compound & space group & theory & result \\
\hline
Hf4ZnC2S & P-6m2 & r2SCAN & field gradient Vzz (S) 3.62 ×10²¹ V/m²; field gradient's asymmetry (S) 0.00; quadrupole coupling size (S) 6.08 MHz; highest NQR line (S) 3.04 MHz \\
iron palladium iodide Fe2PdI8 & C2/m & r2SCAN+U+rVV10 & field gradient Vzz (Fe) 5.84 ×10²¹ V/m²; field gradient's asymmetry (Fe) 0.62 \\